Calculations on K2Y2S3O (Pm) with PBE yield a harmonic mean of the directional hole effective masses of 0.670 m₀.
With TPSS, we obtain for K₃Mo₂O₇Cl (P6₃/mmc, no. 194) a harmonic mean of the directional hole effective masses of 8.603 m₀.
Calculations on Ge₂HfSiN₄O₂ (P1, no. 1) with PBEsol yield a harmonic mean of the directional hole effective masses of 3.565 m₀.
Calculations on a nanosheet of Hf₄SnSe₁₀ with PBEsol (remark: doubtful: the gap is so narrow that the bands may be inverted) yield a harmonic mean of the directional hole effective masses of 0.223 m₀.
Calculations on Ga₄Al₃As₇ (Cm, no. 8) (under biaxial strain of +2.4% in the (100) plane) with LDA yield a harmonic mean of the directional hole effective masses of 0.115 m₀, a strain energy of 12.81 meV atom⁻¹ and a mean in-plane stress (negative in compression) of 3.682 GPa.
With rVV10, we obtain for PbTi₂SiO₈ (P3m1, no. 156) (pressure: 4 GPa) (remark: doubtful) a harmonic mean of the directional hole effective masses of 4.961 m₀.
Calculations on a nanosheet of GeP (biaxially strained in plane by -1.2%) with GLLB-SC (remark: doubtful) yield a harmonic mean of the directional hole effective masses of 0.331 m₀.
Calculations on h-BN (P63/mmc) (at 4.5 GPa) with PBE (remark: doubtful) yield a harmonic mean of the directional hole effective masses of 0.868 m₀.
Calculations on SrPbTi2O6 (P4/mmm) (-2.4% biaxial strain in the (001) plane) with PBE (remark: doubtful) yield a harmonic mean of the directional hole effective masses of 0.785 m₀.
Calculations on CaZnO₂ (C2/m, no. 12) with PBEsol (remark: doubtful) yield a harmonic mean of the directional hole effective masses of 1.140 m₀.
With PBE+D3(BJ), we obtain for Sb₄Se₃S₃ (Pmn2₁, no. 31) a harmonic mean of the directional hole effective masses of 1.397 m₀.
With PBEsol, we obtain for In₃AlGa₂P₆ (P31m, no. 157) (under biaxial strain of -2% in the (0001) plane) a harmonic mean of the directional hole effective masses of 0.253 m₀, a strain energy of 9.267 meV atom⁻¹ and a mean in-plane stress (negative in compression) of -3.371 GPa.
With rSCAN, we obtain for BaSc2ZrO6 (P4/mmm) a harmonic mean of the directional hole effective masses of 1.007 m₀.
With LDA, we obtain for PbGe₄Se₃Te₂ (R3m, no. 160) (remark: doubtful: the gap is so narrow that the bands may be inverted) a harmonic mean of the directional hole effective masses of 0.131 m₀.
Calculations on TiSiS₄ (P2, no. 3) with PBE yield a harmonic mean of the directional hole effective masses of 1.002 m₀.
With PBE, we obtain for Ga3AlO6 (R3) (+4.5% biaxial strain in the (0001) plane, other dimensions held) a harmonic mean of the directional hole effective masses of 1.753 m₀, a strain energy of 57.52 meV atom⁻¹ and a mean in-plane stress (negative in compression) of 19.39 GPa.